DFT results

r2SCAN+SOC gives carbon substituting for nitrogen (site 1 of 4) in Ti₆ZrN₇ [I4/mmm, tetragonal] (C doping level: 7.14%) a near-Fermi-level density of states (DOS, window half-width ≈ 0.4 eV) of 0.401 states/eV per atom.
DFT (LDA) gives ordered Hf₀.₇₅Ti₀.₂₅Se₂ [P-3m1, trigonal] a near-Fermi-level density of states (DOS, window half-width ≈ 0.4 eV) of 0.224 states/eV per atom.